DFT results

Within DFT (r2SCAN), an O atom (bonded to 4 In; 2.82 Å from the defect) at interstitial H (charge +1; as a hydroxyl; nearest metals In at 2.4 Å, In at 2.4 Å, In at 2.5 Å, In at 2.7 Å and In at 3.5 Å) in non-crystalline In₂O₃ (remark: not checked against measurements; a learned potential made the glass; the structure isn't a minimum in HSE06; without the cell's charged background, about 0.2 eV higher per unit of positive charge; with the core hole its sign may differ) is found to have an initial-state O 1s binding-energy shift (relative to its element's mean in the defect-free film) of -0.20 eV and an initial-state O 1s binding-energy shift (relative to the same atom without the defect) of 0.10 eV.

antipolar orthorhombic (Pbca) ZrO2 with N on 3.12% of the anion sites and H on 3.12% of the anion sites (stress-free, Zr32O60N2H2 cell) was studied in DFT-PBEsol (remark: not checked against measurements), where its shortest edge of the pseudocubic cell equals 5.025 Å, its middle edge of the pseudocubic cell equals 5.087 Å and its longest edge of the pseudocubic cell equals 5.243 Å.

Within DD-r2SCAN, a pair made of the oxygen vacancy and nitrogen on the oxygen site in β-Ga₂O₃ in #12 (on the O site with 4 Ga neighbours at a mean 2.01 Å and the O site with 3 Ga neighbours at a mean 1.87 Å, net spin 1 μB at charge 0 and 0 μB at charge -1, in a metastable form at charge 0) (remark: one charge is never the lowest (negative U); such values missed their lab check) is found to have an emission width at 0 K (electron capture at charge 0) of 0.55 eV.

an N vacancy with added 2 H near the interface of pseudomorphic Al0.25Ga0.75N on GaN(0001) (1.6 Å into the GaN from interface 1, the Ga face, (0001), of GaN against Al0.25Ga0.75N) was studied in hybrid DFT (HSE06) (remark: one site in one model; the passivant doesn't stay bonded at the defect; its depth differs with its charge; this method missed its lab check), where its transition level above valence band of GaN (+3/+1) equals 1.05 eV.

Within hybrid DFT (HSE06), an O atom (bonded to 2 Ge at 1.73 to 1.80 Å with an angle of 140°; 3.7 Å from the defect's centre; 1.8 Å into the amorphous GeO2 from the interface) at a Ge dangling bond (backed by three Ge) (charge -1; 0.6 Å into the Ge from the interface) in a stack of GeO2 on Ge(001) (remark: one small model of the interface) is found to have an intrinsic-atomic-orbital (IAO) charge of O (ground state) of -0.82 e.

The band of the bend of OH bonded to two Hf (the highest in wavenumber of 4 such; 2 modes per cell) at the reacting site after the step O-H* + O-HfCl3* → (O)2HfCl2* + HCl (earlier: HfCl4 binds at O-H and loses Cl as HCl; one surface proton had also moved) on hydroxylated monoclinic HfO₂(001) (bridging OH density 7.6 nm⁻²) (1.1 nm² cell) was studied in rev-vdW-DF2 (remark: not checked against measurements; the product may have lower forms), where its infrared intensity (per cell, field normal to the surface) equals 0.3 km/mol.

Within PBEsol ΔSCF on HSE06 geometries, an O atom (bonded to 2 Zn at 1.97 to 2.05 Å and 2 In at 2.15 to 2.30 Å; 2.7 Å from the defect's centre; 6.9 Å into the amorphous InGaZnO4 from the interface) at an O vacancy with added F (charge +1; 6.0 Å into the amorphous InGaZnO4 from the interface) in a stack of amorphous Al₂O₃ film on amorphous InGaZnO₄ (remark: atoms' shifts narrowly missed their lab check; one small model of the interface; includes a wider rearrangement of the stack) is found to have a core-level O 1s binding-energy shift (relative to the same atom without the defect) of 0.42 eV, an initial-state part of the O 1s shift (relative to the same atom without the defect) of 0.42 eV and a final-state (screening) part of the O 1s shift (relative to the same atom without the defect) of 0.00 eV.

Within DFT (r2SCAN), Li-Ti co-doped wurtzite GaN with 4.17% Li and 8.33% Ti on the cation sites (stress-free, one quasi-random Ga42Ti4Li2N48 cell, uniform polarization reversal through the layered hexagonal structure) (remark: the same calculation in r2SCAN+rVV10 missed its lab check; real films switch at far lower fields) is found to have an intrinsic coercive field from the path's steepest slope (forward) of 34.9 MV/cm and an intrinsic coercive field from the path's steepest slope (backward) of 34.5 MV/cm.

Zn substituting for Co at the coincidence interface of Si-terminated CoSi₂(111) with Ta-terminated WC-type TaN(0001) (one solute atom per 0.86 nm², matched at 7:12 surface cells, rotated by 10.9°, TaN strained by -2.2% and -2.2%) was studied in DFT-PBEsol (remark: not checked against measurements; an idealized interface, with no sites tried inside the TaN), where its segregation energy from a substitutional site in bulk CoSi2 (negative if bound) (most stable site) equals -0.41 eV.

Within HSE06-D3(BJ)//r2SCAN+rVV10, the etch step (*NH)SiF2(CH3) + H2O(g) → *NH2 + SiF2(CH3)(OH)(g) (H2O breaking the last Si-N back bond) on α-cristobalite SiO₂(101) surface with 4.9 single silanols/nm² (1.63 nm² cell) (remark: not checked against measurements) is found to have an adsorption energy before reaction (negative if bound) of -0.66 eV, a reaction energy (from the separated reactants to the separated products) of -0.16 eV, a reaction energy (from the separated reactants to the adsorbed products, before desorption) of -0.63 eV and a desorption energy of the gaseous product of 0.47 eV.

Within DFT (r2SCAN), S segregated to the coincidence interface between Mo(110) and Ti(0001) (one solute atom per 1.05 nm², matched at 15:14 surface cells, rotated by 0.4°, Ti strained by 1.4% and -0.6%) (remark: not checked against measurements; an idealized interface, with no sites tried inside the Ti; the partner has distorted; a lower, rearranged form isn't counted; the host has moments that may be an artifact) is found to have a free-surface segregation energy from a substitutional site in bulk Mo (negative if bound) (solute on the Mo fracture surface) of -4.68 eV.

Within harmonic transition-state theory on optB88-vdW//rev-vdW-DF2, SiH₃I(a) → SiH₃(a) + I(a) on CoSi₂(110)-Co/Si (remark: the same calculation in rev-vdW-DF2 missed its lab check on barriers; it probably has a faster way to split) is found to have a log10 of the forward rate constant in s⁻¹ (200 °C) of 11.6, a log10 of the forward rate constant in s⁻¹ (300 °C) of 11.7, a log10 of the forward rate constant in s⁻¹ (400 °C) of 11.8, a log10 of the backward rate constant in s⁻¹ (300 °C, per site at unit coverages) of 8.1 and a log10 of the reaction probability per collision from the gas (300 °C) of 0.0.

Beryllium on the silicon site in Ti₅Si₃ in #193 (rich limits set by the pure elements or spontaneous vacancies, ignoring other compounds) was studied in RPBE on r2SCAN geometries (remark: not checked against measurements), where its solution energy (Ti-rich, Be from bulk Be) equals -0.16 eV and its solution energy (Si-rich, Be from bulk Be) equals 1.84 eV.

Within ωB97M-V/C-PCM//B3LYP-D4, the aqueous reaction HCl + Ge(OH)(OGeH3)3 → GeH3(OH) + GeCl(OH)(OGeH3)2 (undissociated molecules at 1 mol/L in pure water, no explicit solvent) (remark: checked against only a few measurements) is found to have a Gibbs energy of reaction at 25 °C of -25.7 kJ/mol.

a lone H₂O molecule on free-standing monolayer 1H-MoS₂ with a hole of one ring made by removing three Mo and three S columns was studied in HSE06-D3(BJ) on r2SCAN+rVV10 geometries (remark: r2SCAN+rVV10 missed its lab check on the few such cases measured; the empty sheet may be in a higher spin state; one such state, which may not be the lowest), where its energy relative to the free gas (chemisorbed) equals -1.99 eV.

the reaction HCOOH* → HCO* + OH* on Ru(101̄5) precovered with 1.8 acac per nm² (1.69 nm² cell, acac: acetylacetonate) was studied in harmonic transition-state theory on RPBE//rev-vdW-DF2 (remark: any barrier to entering the layer is left out), where its log10 of the reaction probability per collision from the gas (300 °C, if the layer doesn't block it) equals -5.2.